## amorphous phase of In-Ga-Zn-O with 2:1:3 cation stoichiometry, O atom (neighbours Zn at 1.93 Å (which has 4 O), Zn at 1.95 Å (4 O), Zn at 2.00 Å (4 O), In at 2.22 Å (5 O)), defect-free quenched configuration #5, spectral broadening 1 eV, measured ZnO peak used as the energy calibration standard
r²SCAN with half a core hole results
remark: such values missed their lab check; a learned potential made the glass
onset of the O K-edge absorption (where the cross-section reaches 0.25 Mb): 531.65 eV
centroid of the O K-edge absorption (over 528 to 548 eV): 538.88 eV
peak energy of the O K-edge absorption (1st of 3 peaks): 534.7 eV
peak energy of the O K-edge absorption (2nd of 3 peaks): 538.1 eV
peak energy of the O K-edge absorption (3rd of 3 peaks): 541.6 eV

## cubic BN, H-Be pair (H_{i}–Be_{B}), charge -1, spin 1/2, about C3v symmetry, nucleus: N with 3 B at 1.52 Å and 1 Be at 1.64 Å, 3.13 Å from the atom with the most spin
HSE06 results
remark: this charge is never the stable one
isotropic ¹⁴N hyperfine coupling a: 8.66 MHz
axial ¹⁴N hyperfine coupling b (A∥ = a + 2b): 0.62 MHz
quadrupole coupling eQVzz/h of ¹⁴N: -2.08 MHz
field-gradient asymmetry η: 0.00
net spin on the atom (in its Voronoi cell): 0.010 electrons
net s spin on the atom (in its PAW sphere): 0.003 electrons

## amorphous phase of In-Ga-Zn-O with 1:2:1 cation stoichiometry, O atom (bonded to 1 In and 2 Ga; 2.71 Å from the defect) at interstitial H (charge +1; as a hydroxyl; nearest metals Ga at 2.3 Å, Ga at 2.6 Å, In at 2.7 Å, Ga at 2.8 Å and In at 3.0 Å)
HSE06 on r²SCAN geometries results
remark: such values missed their lab check; a learned potential made the glass
quadrupole coupling C_Q of ¹⁷O: 5.33 MHz

## aqueous [Zr(C4H2O4)(OH)2(H2O)2], distorted octahedral, singlet, ligand bound by 2 carboxyl O; ligand, in any protonation state: maleate
ωB97M-V/SMD//B3LYP-D4 with no outer waters results
intrinsic atomic orbital charge on Zr: 1.74 e
intrinsic atomic orbital charge on the maleate ligand: -1.26 e
mean intrinsic atomic orbital charge per hydroxide ligand: -0.41 e
mean intrinsic atomic orbital charge per water ligand: 0.17 e
intrinsic atomic orbital charge on the most positive H: 0.446 e

## the gas-phase ligand exchange MoO2(acac)2 + SiH2I2 → MoO2(acac)I + SiH2IOC(CH3)(CHC(CH3)(O)), acac: acetylacetonate
transition-state theory with Eckart tunneling on PBE0-D3(BJ)//ωB97X-D3(BJ) results
remark: not checked against measurements; a far lower saddle may exist
log10 of the rate constant in cm³ molecule⁻¹ s⁻¹ (100 °C, high-pressure limit): -20.5
log10 of the rate constant in cm³ molecule⁻¹ s⁻¹ (200 °C, high-pressure limit): -19.7
log10 of the rate constant in cm³ molecule⁻¹ s⁻¹ (300 °C, high-pressure limit): -19.2
log10 of the rate constant in cm³ molecule⁻¹ s⁻¹ (400 °C, high-pressure limit): -18.8

## wurtzite AlN (P63mc), Be on Al's site next to a vacancy of N, charge +1, spin 1/2, about Cs symmetry, nucleus: Al with 4 N at 1.88 to 1.91 Å, 3.0 Å from the atom with the most spin, mean of 2 alike
DD-PBE0 on HSE06 geometries results
net spin on the atom (in its Voronoi cell): 0.004 electrons

## rutile TiO2 (#136), Ir dopant on a Ti site (Ir_{Ti}), charge +2, spin 3/2, about D2h symmetry, nucleus: Ti with 6 O at 1.93 to 2.06 Å, 3.63 Å from the atom with the most spin, mean of 4 alike
DD-PBE0 on HSE06 geometries results
remark: not checked against measurements
quadrupole coupling eQVzz/h of ⁴⁷Ti: -21.6 MHz

## Be-Si co-doped wurtzite GaN with 12.5% Be and 12.5% Si on the cation sites, zero stress, single Ga36Be6Si6N48 SQS, lowest-energy unconstrained switching path found, 48 f.u. reversed
r²SCAN+rVV10 results
volume per cation site (at the transition state): 21.65 Å³
c/a ratio (at the transition state): 1.648
computed band gap (at the transition state): 2.47 eV

## Cl loss from adsorbed AlCl3 to give AlCl2* and Cl* on the Al/Sc termination of Al3Sc(111) after preadsorption of 5.2 I atoms nm⁻², slab cell with a surface area of 1.16 nm²
rev-vdW-DF2 results
remark: this method missed its lab check on clean surfaces' barriers; the saddle has no imaginary mode on a rigid slab; the layer rearranges into a higher form than its reference, and a lower one may exist; it binds differently on the clean surface
energy of the transition state less that on the clean surface, both relative to the gas: 1.08 eV

## amorphous indium-zinc oxide (1:5 In:Zn), Zn atom (bonded to 4 O; 3.08 Å from the defect) at an O vacancy holding one H (charge -1; as H on metal; the missing O was bonded to 1 In and 3 Zn; nearest metals Zn at 1.6 Å, Zn at 1.9 Å, In at 2.1 Å, Zn at 2.5 Å and Zn at 3.1 Å)
r2SCAN results
remark: not checked against measurements; a learned potential made the glass; it may ionize in a larger cell; metals trap two of the electrons, and in HSE06 such forms are almost never as stable as charge +1; without the cell's charged background, about 0.2 eV higher per unit of positive charge; with the core hole its sign may differ
initial-state Zn 1s binding-energy shift (relative to its element's mean in the defect-free film): 0.11 eV
initial-state Zn 1s binding-energy shift (relative to the same atom without the defect): -0.04 eV

## Ca-Ge co-doped wurtzite GaN with 12.5% Ca and 12.5% Ge on the cation sites, stress-free, Ga36Ca6Ge6N48 SQS supercell, one configuration
r2SCAN results
remark: the same calculation in r2SCAN+rVV10 missed its lab check
optical permittivity perpendicular to c: 5.58
optical permittivity along c: 5.68

## a-InGaZnO4 (low density, 5.24 g/cc), O atom (of a hydroxyl; neighbours Zn at 2.03 Å (which has 4 O), Zn at 2.08 Å (4 O), Zn at 2.10 Å (4 O); H at 0.966 Å; 0.97 Å from the defect) at interstitial H (charge +1; as a hydroxyl; nearest metals Zn at 2.7 Å, Zn at 2.7 Å, Zn at 2.7 Å, Zn at 3.5 Å and In at 3.8 Å), broadened by 1 eV, energy scale aligned to the experimental peak of ZnO
LAK with a full core hole on r²SCAN geometries results
remark: such values missed their lab check; a learned potential made the glass
onset of the O K-edge absorption (where the cross-section reaches 0.25 Mb): 533.40 eV
centroid of the O K-edge absorption (over 528 to 548 eV): 539.24 eV
peak energy of the O K-edge absorption (1st of 3 peaks): 536.3 eV
peak energy of the O K-edge absorption (2nd of 3 peaks): 541.9 eV
peak energy of the O K-edge absorption (3rd of 3 peaks): 544.5 eV

## otherwise H-covered Ge(001) with a (2×1) reconstruction, reaction SiH2Cl2(g) → SiH2Cl* + Cl* (dissociative adsorption; SiH2Cl goes to the Ge atom and Cl to the Sn atom) at neighbouring atoms of two dimers in one row (bare Ge and bare Sn), in-plane supercell area 2.56 nm²
r²SCAN+rVV10 results
length of the new Si-Ge bond in the product: 2.39 Å
length of the new Cl-Sn bond in the product: 2.38 Å

## Si0.5Ge0.5(100)-(2×1), with one Cl on each dimer atom, etch step (*Ge)GeCl3 → *GeCl + GeCl2(g) (GeCl2 leaving; once the site has reacted with 2 HCl), at the Ge that starts bonded to Cl at 2.15, Cl at 2.15, Cl at 2.16 and Ge at 2.49 Å, whose 2.15 Å bond breaks, whose 2.49 Å bond breaks, 1.22 nm² cell
HSE06-D3(BJ)//r²SCAN+rVV10 results
remark: includes the strain of a crowded layer; its k-points omit Γ, so the gap may be too wide; one random arrangement of the alloy
computed gap of the thin slab with its surface states (before the step): 2.06 eV
highest occupied level of the slab (before the step, relative to vacuum): -6.66 eV
lowest unoccupied level of the slab (before the step, relative to vacuum): -4.60 eV
computed gap of the thin slab with its surface states (at the transition state): 1.71 eV

## CH3CH2I adsorbed on Mo(110) precovered with 1.7 PhEt per nm², 1.75 nm² cell, PhEt: ethylbenzene
optB88-vdW//rev-vdW-DF2 results
remark: the same calculation in rev-vdW-DF2 missed its lab check on clean surfaces; the search may have missed a lower arrangement of the layer
adsorption energy (negative if bound): -1.34 eV

## lone Sb ad-atom directly on InAs(110), with no layer in between
HSE06+D3(BJ)//r²SCAN+rVV10 results
remark: not checked against measurements
adsorption energy from the free atom (negative if bound): -1.989 eV

## cubic rocksalt (B1) Al0.75Sc0.25N with zinc and silicon substituting 4.17% and 4.17% of the cations, respectively, stress-free, Al32Sc12Si2Zn2N48 SQS supercell, one configuration
HSE06 on r²SCAN+rVV10 geometries results
remark: this method missed its lab check
computed band gap (counting any defect levels): 2.90 eV

## amorphous phase of In-Ga-Zn-O with 1:1:2 cation stoichiometry, O atom (bonded to 1 In, 1 Ga and 2 Zn; 2.88 Å from the defect) at an O vacancy holding two H (charge +2; as one H on metal and a hydroxyl; the missing O was bonded to 1 In, 1 Ga and 2 Zn; nearest metals Zn at 2.0 Å, Zn at 2.0 Å, In at 2.2 Å, Ga at 2.4 Å and Zn at 3.4 Å)
r2SCAN results
remark: not checked against measurements; a learned potential made the glass; without the cell's charged background, about 0.2 eV higher per unit of positive charge; with the core hole its sign may differ
initial-state O 1s binding-energy shift (relative to its element's mean in the defect-free film): 1.02 eV
initial-state O 1s binding-energy shift (relative to the same atom without the defect): 0.30 eV

## HfO2/SiO2 on Si(001), Si atom (bonded to 1 O at 1.61 Å and 3 Si at 2.33 to 2.35 Å; bonded to the added O; 7.5 Å into the Si from the Si/SiO2 interface at the channel's upper face) at interstitial O (charge 0; 6.5 Å into the Si from the Si/SiO2 interface at the channel's upper face) in a stack
r²SCAN ΔSCF on HSE06 geometries results
remark: atoms' shifts narrowly missed their lab check; one small model of the interface; the frozen core made Si's shifts 12% too large in test molecules
core-level Si 2p binding-energy shift (relative to the mean line inside the Si without the defect): 0.57 eV

## adsorbate-free W (110) facet, C atom (bonded to O and Ru, and to 3 W of the surface; one of 2 alike) of intact adsorbed tricarbonyl(1,3-cyclohexadiene)ruthenium, coverage = 0.88/nm2
r²SCAN on r²SCAN+rVV10 geometries results
remark: partly dissociated, with a bond stretched by over 18%
Bader charge of C (ground state): -0.07 e
Bader charge of C (with the core hole, counting its charge): -0.63 e
adsorbate's gain of Bader electrons with the core hole (which overstates the charge transfer): 1.04
range of the initial-state C 1s shifts over the like atoms (highest less lowest): 0.11 eV

## near-interfacial aluminum vacancy in the Al2O3/Al0.25Ga0.75N(0001) system, 0.8-Å depth in Al0.25Ga0.75N relative to interface 1, (0001) (Ga-polar) Al0.25Ga0.75N face adjoining Al2O3, bonded to 3 N plus 1 O atoms
HISS results
remark: one site in one model; the same calculation in HSE06 missed its lab check
effective correlation energy U (charge -2): 0.52 eV

## an As vacancy near the interface of pseudomorphic Al0.25Ga0.75As on GaAs(001), 9.2 Å into the GaAs from interface 1, at a site bonded to 4 Ga
r2SCAN results
remark: one site in one model; the same calculation in HSE06 missed its lab check
effective correlation energy U (charge +2): -0.24 eV
effective correlation energy U (charge +1): 0.88 eV
effective correlation energy U (charge 0): -0.07 eV

## single interstitial Ni atom in a-SiBCN:H with 8% H, defect charge -1, energetically preferred site of each cell, arithmetic mean over cells
r2SCAN results
remark: the glass is a bond-switching model; the guest binds to a flaw of the glass in some cells
Bader charge of Ni: 0.14 e
net spin moment: 1 μB

## LiF(100), ligand transfer F* + B(NMe2)3 → NMe2* + BF(NMe2)2, which hands NMe2 to a top Li atom (originally bonded to 5 F), 1.18 nm² cell
rev-vdW-DF2//r²SCAN+rVV10 results
remark: not checked against measurements; a surface atom is also pulled from its site
reaction energy (from the separated reactants to the adsorbed products, before desorption): 2.30 eV

## amorphous phase of In-Ga-Zn-O with 4:2:3 cation stoichiometry, In atom (bonded to 5 O; to 6 O without the defect; 2.45 Å from the defect) at an O vacancy (charge +2; the missing O was bonded to 4 In; nearest metals In at 2.3 Å, In at 2.5 Å, In at 2.6 Å, Zn at 3.2 Å and In at 3.4 Å)
LAK on r²SCAN geometries results
remark: such values missed their lab check, which had only other elements; a learned potential made the glass
quadrupole coupling C_Q of ¹¹⁵In: 227 MHz

## PtAl2 (#225), free-standing 2.29 nm thick (110) film, 11-layer slab
PBEsol on rescaled r²SCAN geometries results
density of states at the Fermi level: 0.410 states/(eV atom)

## second saddle point along the reaction path for Ga–N bond rupture by HCl in water-solvated GaF2(H2O)-NHGa(OH)2(H2O) (cluster model for GaN), 3 further explicit waters, etchant at 1 mol/L, its parts already together, a path on which the metal first binds the new group; at this point: Ga-N breaks and H transfer
ωB97M-V/SMD//B3LYP-D4 results
Ga-N Wiberg bond order (bond to the leaving group): 0.14
intrinsic atomic orbital charge on the central Ga: 1.23 e
intrinsic atomic orbital charge on the leaving N: -0.99 e

## α-cristobalite-type SiO2(101) with a surface OCH3 concentration of 4.9 × 10¹⁸ m⁻², surface C atom (bonded to 3 H, and to N of the adsorbate; 0.8 Å above the adsorbate-free surface's top heavy atom) beside reacted NH3 (split into CH5N (with CH3 from the slab, with no bond to the surface) and H (on O)), coverage = 0.61/nm2
HSE06 ΔSCF on r²SCAN+rVV10 geometries results
remark: its lab check passed, but had no case like this; other products may be lower
core-level C 1s binding energy (from the vacuum level of the adsorbate-free surface, calibrated to one measured line): 290.82 eV

## GaN capped with Si3N4 on its polar surfaces, Ga atom (bonded to 1 H at 1.80 Å and 4 N at 1.98 to 2.03 Å; bonded to the added H; 4.0 Å into the GaN from the interface at the N face (000-1) of GaN) at interstitial H (charge -1; 4.7 Å into the GaN from the interface at the N face (000-1) of GaN) in a stack
PBEsol ΔSCF on HSE06 geometries results
remark: atoms' shifts narrowly missed their lab check; one small model of the interface
core-level Ga 2p binding-energy shift (relative to the same atom without the defect): -0.69 eV
initial-state part of the Ga 2p shift (relative to the same atom without the defect): -0.67 eV
final-state (screening) part of the Ga 2p shift (relative to the same atom without the defect): -0.02 eV

## migration of C along a Σ3 [1-10](111) symmetric tilt grain boundary in fcc-Ir
RPBE results
remark: the same calculation in r2SCAN missed its lab check
segregation energy from its most stable site in bulk Ir (negative if bound): 0.01 eV

## a Si vacancy near the interface of SiO2 on Si0.75Ge0.25(110) strained to Si, 0.8 Å into the Si0.75Ge0.25 from interface 1, at a site bonded to 1 O + 3 Si
HSE06 results
remark: one site in one model; one charge is only metastable; includes a wider rearrangement of the stack; a charge may be bound only by the small cell; this method missed its lab check
transition level above valence band of Si0.75Ge0.25 (+1/0): -0.08 eV
transition level below conduction band of Si0.75Ge0.25 (+1/0): 0.97 eV
transition level above valence band of amorphous SiO2 (+1/0): 3.73 eV
transition level below conduction band of amorphous SiO2 (+1/0): 3.74 eV

## RuO3(ads) on RuAl(110) with Al/Ru termination
r²SCAN+rVV10//rev-vdW-DF2 results
remark: the same calculation in rev-vdW-DF2 missed its lab check on binding energies; some starts fell apart, so it may be short-lived; the slab's lower magnetic state isn't used
harmonic free energy of adsorption at 10 Pa (200 °C): -4.50 eV
harmonic free energy of adsorption at 10 Pa (300 °C): -4.22 eV
harmonic free energy of adsorption at 10 Pa (400 °C): -3.94 eV